Calculations on the initial uptake of MoO2Cl2 after the inhibitor butylphosphonic acid (100 Pa; a full layer wherever it stays) on OH-terminated amorphous MoO3 (4.1 groups/nm², a model for natively oxidized Mo) relative to OH-terminated amorphous HfO2 (6.7 groups/nm²) (at 10 Pa precursor) with transition-state theory on rev-vdW-DF2//r2SCAN+rVV10 (no better than guessing on published processes) (remark: this method missed its lab check on sticking probabilities; first steps on ideal surfaces, not a film's selectivity; one patch of a glass that a learned potential made; this approach missed its lab check on selectivity; uptake on HfO2 is rough; uptake on oxidised Mo is rough) yield a log10 of the uptake rate on oxidised Mo over that on HfO2 (250 °C) of 2.5, a log10 of the uptake rate on oxidised Mo over that on HfO2 (400 °C) of 1.8 and a log10 of the uptake rate on oxidised Mo over that on HfO2 (550 °C) of 1.4.